Q: What does transition-state theory on HSE06-D3(BJ)//r2SCAN+rVV10 give for the etch step (*O)SiF3 + HF(g) + NH3(g) → *OH + NH3(g) + SiF4(g) (HF breaking the last Si-O back bond, with NH3 as the proton's relay; once the site has reacted with 2 HF) on α-cristobalite SiO2(101) with 4.9 × 10¹⁴ NH2 cm⁻² (1.63 nm² surface cell) (remark: r2SCAN+rVV10 missed its lab check on barriers; the products lie above the transition state; the surface is metastable, as it has a lower form)?
A: The log₁₀ k, k in s⁻¹, for crossing the barrier from an intermediate at 25 °C is 3.3, the log₁₀ k, k in s⁻¹, for crossing the barrier from an intermediate at 250 °C is 7.7 and the log₁₀ k, k in s⁻¹, for crossing the barrier from an intermediate at 600 °C is 10.1.